At the r²SCAN level, Y5Pb3 (P63/mcm) (remark: the magnetic order is undecided) shows a net magnetization of 0.05 μB per atom.
At the revTPSS level, YFe2Ge2 (I4/mmm) shows a net magnetization of 0.00 μB per atom.